compound	space group	system	functional	remark	result
LaPdAu₂	R3m, no. 160	-	AM05	-	V/N 21.2 Å^3/atom
Ba₂MgSbO₆	Fm3̄m, no. 225	-	GGA-PBEsol	-	lowest ω_opt(Γ) (< 0 if imaginary) 115.1 1/cm
Zr4InSnN2	P-6m2	-	vdW-DF3-opt2	-	enthalpy of formation -1.24 eV per atom
ZrAgZn₄	F4̄3m, no. 216	-	r²SCAN	-	DOS near E_F (about ±0.2 eV) 0.636 states/eV per atom
Fe₂Zn₂OSe₃	C222, no. 21	-	GGA-PBEsol	-	DOS near E_F (about ±0.4 eV) 0.725 states/eV per atom; modulus of rigidity (Hill average) 19.09 GPa; Young's modulus (Voigt–Reuss–Hill average) 52.62 GPa; highest Gamma-point phonon wavenumber of the calculated cell 377.3 1/cm; maximum spin magnetic moment on a single atom 2.675 Bohr magnetons; Poisson's ratio ν_H in the Hill approximation 0.379
KGaGeSeS3	P1	-	GGA-PBEsol	without LO-TO splitting	highest optical phonon frequency at Γ 378 1/cm
Cu₅Ga	Cmmm, no. 65	-	r²SCAN+D3(BJ)-ATM	-	V/N 11.8 Å^3/atom
BeCdO₂	Pmn2₁, no. 31	-	r²SCAN	-	V/N 10.2 Å^3/atom
beta-BeO	-	-1% isotropic strain within the (110) plane	PBEsol on HSE06 bands with spin–orbit coupling	-	directionally averaged electron mobility at room temperature 434.6 cm²/(V s); directionally averaged electron mobility in the plane of the applied strain at room temperature 445.9 cm²/(V s); electron drift mobility at room temperature, perpendicular to the strain plane 412.0 cm²/(V s)
TiNbO₄	I4̄m2, no. 119	under uniaxial strain of +2% in the [001] direction, other dimensions fixed	GGA-PBEsol	-	lowest ω_opt(Γ) (< 0 if imaginary) 114.0 1/cm
La2Sc3In2N7	R3m	-	RS-DDH+SOC	-	calculated E_gap 1.18 eV
SbTe2	C2/m	-	r²SCAN+D3(BJ)	-	V/N 34.0 Å^3/atom